Calculated properties

Formula  Symmetry  Theory  Result
GaCdSbTe  R3m  PBEsol  ΔE_f -0.22 eV per atom
delta-Sb2Te  -  LDA+SOC  N(E) within ~0.2 eV of E_F 0.075 states/eV per atom
Ag3Pt  Pm-3m  PBEsol+SOC  ΔE_f 0.03 eV per atom
RbGaTe2  I4/mcm  r2SCAN  reciprocal of the direction-averaged inverse hole effective mass 0.676 mₑ
Mo5W  Cmmm  r2SCAN  N(E) within ~0.4 eV of E_F 0.556 states/eV per atom; highest Γ-point phonon frequency of the simulation cell 255.3 cm⁻¹
Mo3Ta  Fm-3m  HSE06  N(E) within ~0.2 eV of E_F 0.388 states/eV per atom; average band velocity magnitude at E_F 8.760 10⁵ m/s
ordered GaP0.4As0.6  R3m  PET-MAD-S 1.6 (machine-learned potential)  average lattice thermal conductivity at room temperature 30.05 W m⁻¹ K⁻¹; lattice contribution to the thermal conductivity normal to the c axis at room temperature 33.51 W m⁻¹ K⁻¹; mean phonon thermal conductivity κ_ph at room temperature, excluding phonon-isotope scattering 30.70 W m⁻¹ K⁻¹
In3Ga2P3Bi2  R3m  r2SCAN  min. optical phonon freq. at Γ (imag. as negative) 12.56 cm⁻¹